DFT results

HSE03 predicts that the gold indium tin antimonide Au2In2SnSb (R3m) has a theoretical band gap of 0.00 eV. r²SCAN predicts that Sc2Au3Ag (P4mm) has a theoretical band gap of 0.00 eV. LDA gives NaBSiS4 (I-4) a theoretical band gap of 3.35 eV. r2SCAN+rVV10 gives In2SiSTe2 (P3m1) a theoretical band gap of 0.00 eV. HSE12 gives BaPt3 (R-3m) (-4.5% uniaxial strain along [11-20]) a theoretical band gap of 0.00 eV. BEEF-vdW gives SrHgSn intermetallic (P6_3mc) a theoretical band gap of 0.00 eV. HSE06 gives the barium copper platinum germanide Ba2CuPtGe6 (Amm2) a theoretical band gap of 0.00 eV. LDA predicts that the calcium lanthanum tantalum oxide Ca2LaTaO6 (R-3) has a theoretical band gap of 3.68 eV. DSH gives the scandium gallium nitride ScGa2N3 (Imm2) (on the lattice of ScIn2N3) a theoretical band gap of 2.61 eV. r2SCAN+D3(BJ) predicts that the beryllium lithium vanadium oxide BeLiVO4 (I-4) has a theoretical band gap of 4.05 eV. PBEsol+DMFT predicts that Y2PdAg intermetallic (P4/mmm) has a theoretical band gap of 0.00 eV. r²SCAN predicts that Ba3As2P4N8O6 (P-1) (-1.2% uniaxial strain along [001]) has a theoretical band gap of 4.33 eV.